Calculated properties

Calculations on randomly placed Si vacancies in CoSi (P213) (3.1 per 100 lattice sites, or 6% of the Si sites, begun with parallel moments) with r2SCAN on PBEsol geometries (remark: this functional tends to overestimate metals' moments) yield a density of states at the Fermi level of 0.26 states/(eV atom). With ωB97X-D3(BJ), we obtain for MoCl₅ + SiH₃N(CH₃)₂ → Mo(N(CH₃)₂)Cl₄ + SiH₃Cl (ligand exchange, gas phase) an entropy of reaction at 298 K and 1 bar of -3.2 J/(mol K) and a ZPE contribution to the enthalpy of reaction of -0.9 kJ mol⁻¹. Calculations on the elementary step CH₃C* → CH₃* + C* on TaSi₂(101̄2) with Si termination with optB88-vdW//rev-vdW-DF2 (remark: not checked against measurements; the surface itself rearranges) yield a reaction energy for separately adsorbed reactants and products of 0.56 eV. Calculations on Mo single atom on free-standing 1L 1T-PtSe₂ with one V_Pt with RPBE on r2SCAN+rVV10 geometries (remark: not checked against measurements; a trap on the path costs more to leave; leaving the opening costs more) yield an out-of-plane diffusion barrier across the sheet from the top side, from the landing site of 0.19 eV and a bottom-to-top penetration barrier (E_b) from the as-landed adsorbed state of 2.93 eV. Calculations on ZrCp(NMe2)3 adsorbed on amorphous Si3N4 with 4.3 NH2 and 4.3 NH per nm² (not dissociated, surface concentration 0.86E14 cm-2) with r2SCAN+rVV10 (remark: partly dissociated, with a bond stretched by over 18%; one small patch, and a learned potential made the glass; the surface is metastable, as it has a lower form; a bond of the surface opens) yield a shortest bond from adsorbate Zr to surface N of 2.39 Å, a shortest bond from adsorbate N to surface Si of 1.81 Å, a largest change in zirconium-nitrogen bond length on adsorption of 0.468 Å, a largest change in zirconium-carbon bond length on adsorption of -0.054 Å and a largest change in carbon-nitrogen bond length on adsorption of 0.031 Å. Calculations on the aqueous cleavage of the Ta-O bond of TaO(OH)2-OTaO(OH)2 (a cluster model of Ta2O5) by HCl (3 further explicit waters, etchant at 1 mol/L, its parts already together, a path on which the metal first binds the new group) with LC-ωPBE-D3(BJ)/SMD//B3LYP-D4 (remark: this method missed its lab check; rough, as its top isn't a saddle; the metal has fewer neighbors than in many solids, so may react far more easily than its film; the metal may hold too few waters; ωB97M-V's barriers on metals are below measured ones; forms with a further bridge, which can be much lower, were left out) yield a largest free energy barrier at 25 °C measured from the reactants or any preceding minimum of 35.7 kJ mol⁻¹ and a decadic logarithm of the Eyring–Polanyi rate per bond in s⁻¹ at 25 °C with the pre-formed etchant complex at 1 mol dm⁻³ of 6.5. With r2SCAN + one-dimensional multiphonon theory with HSE06 coupling, we obtain for C on O's site in alpha-quartz SiO2 (P3221) (net spin 2 μB at charge 0 and 1 μB at charge -1) (remark: from an extrapolated curve; depends on where the coupling is taken; such values missed their lab check badly, and real capture can be far faster) a σ_n (direct multiphonon, 300 K, q = 0) of 1.5e-17 cm². With r2SCAN meta-GGA, we obtain for Mg in fcc Ir at the Σ = 11 symmetric tilt boundary, GB plane (113), rotation axis [11̄0] (one segregated atom for every 0.86 nm² of boundary) (remark: only its sign was checked against measurements) a Δ(2γ_int) per solute atom in the Rice-Wang model, solute at its most stable site on either fracture surface (negative = embrittling) of -1.13 eV and a solute-induced change in work of separation, with the solute at its most stable site on either fracture surface of -0.21 J/m2.